Simulation summary

crystal; symmetry; case; functional; remark; result
trigonal NiPtSn2; P-3m1; -; PBEsol; -; lowest optical phonon at the zone centre (negative if imaginary) 119.8 cm⁻¹
orthorhombic CdPtSn2O6; Cmmm; under 6 GPa; PET-OMat-S (machine-learned potential); -; lowest optical phonon at the zone centre (negative if imaginary) 72.43 cm⁻¹
L12 TiPd3; Pm-3m; under biaxial strain of -0.75% in the (111) plane; SevenNet-l3i5 (machine-learned potential); -; lowest optical phonon at the zone centre (negative if imaginary) 40.59 cm⁻¹
Sn5S2Te3; Cm; -; vdW-DF2; doubtful: it relaxed to a cell whose proportions differ from the given one's by over 8%; lowest optical phonon at the zone centre (negative if imaginary) 28.29 cm⁻¹
ScTiInAl; I4/mmm; -; r2SCAN; -; lowest optical phonon at the zone centre (negative if imaginary) 108.8 cm⁻¹
PtSiS; Pca21; -; r2SCAN; -; "lowest optical phonon at the zone centre (negative if imaginary) 119.2 cm⁻¹; mean electronic relative permittivity 13.57; long-wavelength refractive index (mean over directions) 3.683"
monoclinic WO3; P21/c; -; PET-MAD-S 1.6 (machine-learned potential); doubtful: this method may have relaxed the cell to another structure than the given one; lowest optical phonon at the zone centre (negative if imaginary) 40.08 cm⁻¹
Na2TiO3; C2/c; -; PBEsol; -; "lowest optical phonon at the zone centre (negative if imaginary) 144.5 cm⁻¹; mean electronic relative permittivity 3.255; long-wavelength refractive index (mean over directions) 1.804"